First-principles data

LAK predicts that Cr<sub>3</sub>MoC<sub>2</sub> in No. 42 (remark: doubtful: it includes the strain energy of another functional's geometry) has a ΔE<sub>mix</sub> vs. I4/mcm Cr<sub>2</sub>C and I4/mcm Mo<sub>2</sub>C of 59.12 meV per atom.
HSE06 predicts that W substituting for Nb (site 1 of 5) in Nb14ZnSn in P4/mmm (1 in 28) has a density of electronic states g(E) within roughly 0.4 eV on either side of the Fermi level of 0.821 states/eV per atom.
r²SCAN gives a Re atom occupying a Cr lattice site (Re<sub>Cr</sub>) in Cr<sub>2</sub>GaC MAX phase (1 of 16 replaced) (remark: doubtful) a density of electronic states g(E) within roughly 0.4 eV on either side of the Fermi level of 0.625 states/eV per atom, a spin polarization around the Fermi energy of 31.41 %, a total magnetization of the cell of 18.64 μ_B and a maximum local spin moment of 2.121 μ_B.
LDA predicts that a neutral vacancy on the Ga sublattice (V<sub>Ga</sub>) (next to 4 P) in In<sub>4</sub>Ga<sub>2</sub>P<sub>5</sub>As in No. 6 (cell size N<sub>atoms</sub> = 24) (remark: doubtful: the moment doesn't fit the electron count, so bands are partly filled on this k-mesh) has a total magnetization of the cell of 0.754 μ_B and a maximum local spin moment of 0.144 μ_B.
r²SCAN predicts that a Pb atom occupying a Bi lattice site (Pb<sub>Bi</sub>) (site 1 of 2) in rhombohedral BaBiO<sub>3</sub> (1 of 6 replaced) has a substitution energy E<sub>sub</sub> of 0.45 eV.
r²SCAN+rVV10 gives a MoNi<sub>2</sub>Zn(110) slab in No. 123 (thickness t = 5.6 Å) a WF of 4.64 eV.
HSE06 predicts that La substituting for Ba in CsLi2BaBr5 in P4/mmm (1 in 4) (remark: doubtful: it includes the strain energy of another functional's geometry) has a substitution energy E<sub>sub</sub> of 1.98 eV.
v2-sregTM gives a Ti<sub>3</sub>Ni<sub>2</sub>Si<sub>4</sub>(001) slab in No. 12 (thickness t = 20.4 Å) a WF of 3.91 eV.
WC predicts that Co3Si2 in P-3m1 has a density of electronic states g(E) within roughly 0.4 eV on either side of the Fermi level of 0.528 states/eV per atom.
r²SCAN predicts that an YScAg<sub>4</sub>(100) slab in No. 65 (thickness t = 5.1 Å) has a WF of 3.53 eV.
vdW-DF2 gives a K<sub>2</sub>VBr<sub>6</sub>(001) slab in No. 12 (thickness t = 11.8 Å) a surface energy σ of 0.19 J/m2.
PBEsol predicts that the Ta-Ti-W-Mo compound Ta4TiWMo10 in No. 65 has a ΔE<sub>f</sub> of -0.15 eV per atom.